Computed values

With scalar-relativistic LDA, we obtain for the Zn + Nb system (two neutral atoms in free space) (lowest electronic state found, relative to the separate atoms) (remark: not checked against measurements) a potential energy of interaction with the atoms 2.2 Å apart of -0.430 eV, a potential energy of interaction with the atoms 2.4 Å apart of -0.910 eV and a potential energy of interaction with the atoms 2.6 Å apart of -0.931 eV.

Calculations on Zr vacancy in amorphous Ni50Zr50 (mean over sites) with PBEsol on r2SCAN geometries (remark: not checked against measurements; a learned potential made the glass; only 2 sites gave a value; sites were chosen for an easy hop of the host's atom) yield an energy of formation with respect to bulk Zr of 2.42 eV.

Calculations on the reaction Si2H6(g) → SiH3* + SiH3* (dissociative adsorption; SiH3 goes to the As atom and SiH3 to the Si atom) at the two atoms of one dimer (bare Si and bare As) on H-terminated Si(001)-(2×1) except at the reaction site (2.36 nm² cell) with HSE06-D3(BJ)//r2SCAN+rVV10 (remark: not checked against measurements) yield an energy of adsorption before reaction, with negative values for bound states of -0.55 eV.

Calculations on CNH2(ads) → NH2(ads) + C(ads) on Mo(110) with RPBE//rev-vdW-DF2 yield a forward activation barrier from the adsorbed reactant of 1.08 eV.

Calculations on the aqueous cleavage of the Si-O bond of Si(OSiH3)3-OSiH3 (a cluster model of SiO2) by F⁻ (3 further explicit waters, etchant at 1 mol/L, associative path) with ωB97M-V/C-PCM//B3LYP-D4 (remark: this method missed its lab check) yield a largest free energy barrier at 25 °C measured from the reactants or any preceding minimum of 79.2 kJ/mol and a log10(k_Eyring/s⁻¹) per bond at 25 °C with 1 mol/L etchant of -1.1.

Calculations on the aqueous conversion of [Bi(CH3N5)(OH)(H2O)5]²⁺ (distorted pentagonal bipyramidal, singlet, ligand bound by 1 ring N, protonated at ring N) to [Bi(CH3N5)(OH)(H2O)3]²⁺ (square pyramidal, singlet, ligand bound by 1 ring N, protonated at ring N) (balanced by liquid water; ligand, in any protonation state: 5-aminotetrazolate) with PBE0-D3(BJ)/SMD//B3LYP-D4 with no outer waters (remark: not checked against measurements) yield a ΔG°(25 °C) of -8.4 kJ/mol.

With RPBE-D3//r2SCAN+rVV10, we obtain for N2O-adsorbed hydroxylated bixbyite Y2O3 (111) surface, 3.1 bridging OH groups/nm² (coverage 0.52 per nm², intact) (remark: not checked against measurements) an adsorption energy, defined as E(adsorbate/surface) − E(surface) − E(free adsorbate) of -0.18 eV.

With RPBE//rev-vdW-DF2, we obtain for the decomposition of surface-bound CH3C(C)CH2 to surface-bound CH2CC and CH3 on aluminum-terminated RuAl(100) (remark: a stray imaginary mode, so a lower structure may lie near) a forward activation barrier from the adsorbed reactant of 1.51 eV.

With HSE06 on r2SCAN geometries, we obtain for the inversion domain boundary of the type IDB* on (10-10) in GaAs (P63mc) (remark: not checked against measurements) a planar fault energy of 207 mJ/m².

With PBEsol on rescaled r2SCAN geometries, we obtain for the S(i) defect in RuSi (No. 221) (under 1 bar each of H2S and H2, if no compound forms) (remark: not checked against measurements; the small cell strains the interstitial, raising its energy) a base-10 logarithm of the solid solubility of sulfur at 100 °C in atoms per matrix atom of -89.5, a base-10 logarithm of the solid solubility of sulfur at 400 °C in atoms per matrix atom of -50.5 and a base-10 logarithm of the solid solubility of sulfur at 800 °C in atoms per matrix atom of -32.4.

With transition-state theory on r2SCAN+rVV10, we obtain for the reaction CF3COOH → C2HO2F3(CH3)* (in which the surface's Si-C bond parts, with what it took from the surface in brackets) on methylated amorphous SiO2 (a model of SiOCH), with 2.8 Si-CH3 and 1.4 OH per nm² (1.45 nm² cell, gas at 10 Pa) (remark: this method missed its lab check on sticking probabilities; one patch of a glass that a learned potential made; the slab may have a lower form; with estimated vibrations) a log10 of net reaction events per site per second at 150 °C, disregarding competing reactions of -24.2, a log10 of net reaction events per site per second at 250 °C, disregarding competing reactions of -19.9, a log10 of net reaction events per site per second at 350 °C, disregarding competing reactions of -16.8 and a log10 of net reaction events per site per second at 450 °C, disregarding competing reactions of -14.7.

With transition-state theory on r2SCAN+rVV10, we obtain for the reaction Si-CH3 + CH3OH → Si-OCH3 + CH4 of one molecule with one Si-CH3 bond in low-k organosilicate glass (SiCOH) with a 2:3 CH3:Si ratio (Si27C18O45H54 supercell) (at one 1.84 Å bond picked for a low transition state and for a low product, with the attacked Si bonded to 3 O and 1 C, and the leaving C to 3 H and 1 Si at angles of 109°, 112° and 112° to the bond) (remark: not checked against measurements; the glass is a bond-switching model; no tunnelling or back reaction) a log₁₀ A (pre-exponential factor A in s⁻¹, with zero-point correction, 25 °C) of 14.1, a log₁₀ k (k in s⁻¹, from the reactant complex, 400 °C) of -2.0, a reaction rate per bond at 400 °C in equilibrium with a gas reservoir at 1 bar (log10 of the value in s⁻¹) of -5.7, a log₁₀ A (pre-exponential factor A in s⁻¹, with zero-point correction, 400 °C) of 13.0, a log₁₀ k (k in s⁻¹, from the reactant complex, 900 °C) of 4.0 and a reaction rate per bond at 900 °C in equilibrium with a gas reservoir at 1 bar (log10 of the value in s⁻¹) of -1.1.